First-principles data

## a-InGaZnO (In:Ga:Zn = 1:4:1), O atom (bonded to 3 Ga and 1 Zn at 1.85 to 2.20 Å), defect-free, quenched sample 5
r²SCAN results
remark: such values missed their lab check; a learned potential made the glass
¹⁷O quadrupolar coupling constant C_Q: 3.92 MHz
asymmetry parameter η of the electric field gradient tensor: 0.56

## gallium zinc oxide (amorphous, 1 Ga per 5 Zn), O atom (bonded to 4 Zn at 1.96 to 2.03 Å) (the lower in coupling of 2 such), defect-free, quenched sample 3
r²SCAN results
remark: such values missed their lab check; a learned potential made the glass
¹⁷O quadrupolar coupling constant C_Q: -1.17 MHz
asymmetry parameter η of the electric field gradient tensor: 0.61

## a-InGaZnO (In:Ga:Zn = 2:1:3), O atom (bonded to 1 In and 3 Zn; 2.76 Å from the defect) at an O vacancy holding one H (charge +1; as H on metal; the missing O was bonded to 3 In and 1 Zn; nearest metals In at 2.0 Å, In at 2.1 Å, Zn at 2.5 Å, In at 2.6 Å and Zn at 3.2 Å)
LAK on r²SCAN geometries results
remark: such values missed their lab check; a learned potential made the glass
¹⁷O quadrupolar coupling constant C_Q: -1.05 MHz

## a-InGaZnO (In:Ga:Zn = 2:3:1), O atom (bonded to 3 In and 1 Ga; 3.14 Å from the defect) at interstitial H (charge -1; as a hydroxyl; nearest metals Ga at 2.4 Å, Zn at 2.6 Å, In at 2.8 Å, Ga at 3.0 Å and Ga at 3.1 Å)
r²SCAN results
remark: such values missed their lab check; a learned potential made the glass; metals trap two of the electrons, and in HSE06 such forms are almost never as stable as charge +1; includes a lasting rearrangement of the glass
¹⁷O quadrupolar coupling constant C_Q: 1.47 MHz
asymmetry parameter η of the electric field gradient tensor: 0.52

## amorphous In-Ga-Zn oxide (In:Ga:Zn = 1:3:6), O atom (bonded to 1 Ga and 2 Zn at 1.81 to 1.98 Å), defect-free, quenched sample 6
HSE06 on r²SCAN geometries results
remark: such values missed their lab check; a learned potential made the glass
¹⁷O quadrupolar coupling constant C_Q: 4.38 MHz

## amorphous InGaZnO4 of low density (5.24 g/cm³), O atom (bonded to 2 In and 1 Zn; 2.34 Å from the defect) at an O vacancy with one H 4.2 Å away (charge -1; as H on metal; the missing O was bonded to 2 In and 1 Zn; the metals nearest to the vacant site are In at 1.6 Å, In at 1.8 Å, Zn at 2.2 Å, Zn at 2.6 Å and In at 3.4 Å)
HSE06 on r²SCAN geometries results
remark: such values missed their lab check; a learned potential made the glass; metals trap two of the electrons, and in HSE06 such forms are almost never as stable as charge +1
¹⁷O quadrupolar coupling constant C_Q: 6.17 MHz

## gallium zinc oxide (amorphous, 1 Ga per 1 Zn), O atom (bonded to 2 Ga and 1 Zn; 3.77 Å from the defect) at an O vacancy (charge 0; the missing O was bonded to 1 Ga and 2 Zn; nearest metals Ga at 1.5 Å, Zn at 1.8 Å, Zn at 2.1 Å, Ga at 2.8 Å and Ga at 3.3 Å)
r²SCAN results
remark: such values missed their lab check; a learned potential made the glass
¹⁷O quadrupolar coupling constant C_Q: 4.62 MHz
asymmetry parameter η of the electric field gradient tensor: 0.36

## indium gallium oxide (amorphous, 1 In per 5 Ga), O atom (bonded to 3 Ga; 3.28 Å from the defect) at interstitial H (charge +1; as a hydroxyl; nearest metals Ga at 2.3 Å, Ga at 2.6 Å, Ga at 2.8 Å, Ga at 2.8 Å and Ga at 2.8 Å)
LAK on r²SCAN geometries results
remark: such values missed their lab check; a learned potential made the glass
¹⁷O quadrupolar coupling constant C_Q: 3.59 MHz

## amorphous In-Ga-Zn oxide (In:Ga:Zn = 3:2:1), O atom (of a hydroxyl; neighbours Zn at 1.93 Å (which has 4 O), Zn at 1.94 Å (4 O); H at 0.983 Å; 0.98 Å from the defect) at interstitial H (charge +1; as a hydroxyl; nearest metals Zn at 2.4 Å, Ga at 2.5 Å, Zn at 2.5 Å, In at 2.9 Å and In at 3.1 Å)
HSE06 on r²SCAN geometries results
remark: such values missed their lab check; a learned potential made the glass
¹⁷O quadrupolar coupling constant C_Q: 6.81 MHz
asymmetry parameter η of the electric field gradient tensor: 0.48

## indium gallium oxide (amorphous, 1 In per 2 Ga), O atom (bonded to 2 In and 1 Ga; 3.74 Å from the defect) at interstitial H (charge -1; as a hydroxyl; nearest metals Ga at 2.3 Å, Ga at 2.5 Å, Ga at 2.5 Å, Ga at 2.6 Å and In at 3.0 Å)
r²SCAN results
remark: such values missed their lab check; a learned potential made the glass; metals trap two of the electrons, and in HSE06 such forms are almost never as stable as charge +1; includes a lasting rearrangement of the glass
¹⁷O quadrupolar coupling constant C_Q: 5.67 MHz
asymmetry parameter η of the electric field gradient tensor: 0.43

## indium zinc oxide (amorphous, 2 In per 1 Zn), O atom (bonded to 4 Zn at 1.89 to 2.03 Å), defect-free, quenched sample 6
HSE06 on r²SCAN geometries results
remark: such values missed their lab check; a learned potential made the glass
¹⁷O quadrupolar coupling constant C_Q: 3.36 MHz

## Ga2O3 in the amorphous phase, O atom (bonded to 3 Ga; 3.76 Å from the defect) (the higher in coupling of 2 such) at interstitial H (charge +1; as a hydroxyl; nearest metals Ga at 2.4 Å, Ga at 2.4 Å, Ga at 2.6 Å, Ga at 2.7 Å and Ga at 3.4 Å)
r²SCAN results
remark: such values missed their lab check; a learned potential made the glass
¹⁷O quadrupolar coupling constant C_Q: 6.20 MHz
asymmetry parameter η of the electric field gradient tensor: 0.73

## amorphous In-Ga-Zn oxide (In:Ga:Zn = 5:1:6), O atom (bonded to 2 In and 2 Zn; 3.47 Å from the defect) at an O vacancy holding two H (charge 0; as one H on metal and a hydroxyl; the missing O was bonded to 2 In and 1 Ga; nearest metals Ga at 1.9 Å, In at 2.3 Å, In at 2.5 Å, Zn at 3.2 Å and Zn at 3.8 Å)
LAK on r²SCAN geometries results
remark: such values missed their lab check; a learned potential made the glass; it may ionize in a larger cell
¹⁷O quadrupolar coupling constant C_Q: 1.39 MHz

## indium gallium oxide (amorphous, 2 In per 1 Ga), O atom (bonded to 2 In and 1 Ga; 2.48 Å from the defect) at interstitial H (charge +1; as a hydroxyl; nearest metals Ga at 2.4 Å, In at 2.6 Å, Ga at 2.9 Å, In at 2.9 Å and In at 3.1 Å)
LAK on r²SCAN geometries results
remark: such values missed their lab check; a learned potential made the glass
¹⁷O quadrupolar coupling constant C_Q: 4.94 MHz

## gallium zinc oxide (amorphous, 5 Ga per 1 Zn), O atom (bonded to 2 Ga and 1 Zn; 2.40 Å from the defect) at an O vacancy holding one H (charge -1; as H on metal; the missing O was bonded to 3 Ga and 1 Zn; nearest metals Ga at 1.6 Å, Ga at 1.7 Å, Ga at 2.3 Å, Zn at 2.6 Å and Ga at 3.4 Å)
r²SCAN results
remark: such values missed their lab check; a learned potential made the glass; metals trap two of the electrons
¹⁷O quadrupolar coupling constant C_Q: 4.77 MHz
asymmetry parameter η of the electric field gradient tensor: 0.56

## indium zinc oxide (amorphous, 1 In per 2 Zn), O atom (bonded to 1 In and 3 Zn; 3.66 Å from the defect) at interstitial H (charge +1; as a hydroxyl; nearest metals Zn at 2.4 Å, Zn at 2.4 Å, Zn at 2.5 Å, Zn at 2.6 Å and In at 2.6 Å)
LAK on r²SCAN geometries results
remark: such values missed their lab check; a learned potential made the glass; the sign means little, as η is near 1
¹⁷O quadrupolar coupling constant C_Q: -0.99 MHz

## amorphous In-Ga-Zn oxide (In:Ga:Zn = 3:1:2), O atom (bonded to 3 In and 1 Zn; 2.86 Å from the defect) at an O vacancy with one H 2.8 Å away (charge -1; as H on metal; the missing O was bonded to 1 In, 1 Ga and 2 Zn; the metals nearest to the vacant site are Ga at 1.5 Å, In at 1.8 Å, Zn at 2.7 Å, Zn at 2.9 Å and Zn at 3.0 Å)
r²SCAN results
remark: such values missed their lab check; a learned potential made the glass; it may ionize in a larger cell; metals trap two of the electrons, and in HSE06 such forms are almost never as stable as charge +1
¹⁷O quadrupolar coupling constant C_Q: 2.36 MHz
asymmetry parameter η of the electric field gradient tensor: 0.60

## amorphous In-Zn oxide (In:Zn = 1:3), O atom (bonded to 2 In and 2 Zn; 3.47 Å from the defect) at an O vacancy (charge 0; the missing O was bonded to 3 In and 1 Zn; nearest metals In at 1.8 Å, In at 2.0 Å, Zn at 2.5 Å, In at 2.7 Å and In at 3.5 Å)
r²SCAN results
remark: such values missed their lab check; a learned potential made the glass; it may ionize in a larger cell
¹⁷O quadrupolar coupling constant C_Q: 2.36 MHz
asymmetry parameter η of the electric field gradient tensor: 0.82

## indium gallium oxide (amorphous, 3 In per 1 Ga), O atom (bonded to 4 In at 2.12 to 2.25 Å), defect-free, quenched sample 8
r²SCAN results
remark: such values missed their lab check; a learned potential made the glass
¹⁷O quadrupolar coupling constant C_Q: 3.08 MHz
asymmetry parameter η of the electric field gradient tensor: 0.39

## a-InGaZnO (In:Ga:Zn = 1:3:2), O atom (bonded to 2 Ga and 1 Zn; 2.88 Å from the defect) at an O vacancy holding one H (charge -1; as H on metal; the missing O was bonded to 2 Ga and 1 Zn; nearest metals Ga at 1.6 Å, Zn at 1.7 Å, Ga at 1.9 Å, Ga at 2.9 Å and Zn at 3.4 Å)
r²SCAN results
remark: such values missed their lab check; a learned potential made the glass; it may ionize in a larger cell; metals trap two of the electrons, and in HSE06 such forms are almost never as stable as charge +1
¹⁷O quadrupolar coupling constant C_Q: 5.86 MHz
asymmetry parameter η of the electric field gradient tensor: 0.54

## a-InGaZnO (In:Ga:Zn = 1:1:4), O atom (bonded to 4 Zn at 1.95 to 2.02 Å), defect-free, quenched sample 6
HSE06 on r²SCAN geometries results
remark: such values missed their lab check; a learned potential made the glass
¹⁷O quadrupolar coupling constant C_Q: 1.97 MHz

## a-InGaZnO (In:Ga:Zn = 1:2:1), O atom (bonded to 1 In, 1 Ga and 1 Zn at 1.81 to 2.19 Å), defect-free, quenched sample 7
r²SCAN results
remark: such values missed their lab check; a learned potential made the glass
¹⁷O quadrupolar coupling constant C_Q: 5.23 MHz
asymmetry parameter η of the electric field gradient tensor: 0.12

## indium zinc oxide (amorphous, 1 In per 5 Zn), O atom (bonded to 2 In and 2 Zn; 2.76 Å from the defect) at interstitial H (charge -1; as a hydroxyl; nearest metals Zn at 2.4 Å, Zn at 2.4 Å, Zn at 2.6 Å, Zn at 2.8 Å and In at 2.9 Å)
r²SCAN results
remark: such values missed their lab check; a learned potential made the glass; it may ionize in a larger cell; metals trap two of the electrons, and in HSE06 such forms are almost never as stable as charge +1
¹⁷O quadrupolar coupling constant C_Q: -1.39 MHz
asymmetry parameter η of the electric field gradient tensor: 0.69

## a-InGaZnO (In:Ga:Zn = 1:1:2), O atom (bonded to 1 In, 1 Ga and 2 Zn; 2.45 Å from the defect) at two interstitial H from a split H2 (charge 0; as one H on metal and a hydroxyl; the metals nearest to either H are Zn at 1.6 Å, Zn at 2.5 Å, In at 2.6 Å, In at 2.6 Å and In at 2.8 Å)
r²SCAN results
remark: such values missed their lab check; a learned potential made the glass
¹⁷O quadrupolar coupling constant C_Q: -2.55 MHz
asymmetry parameter η of the electric field gradient tensor: 0.87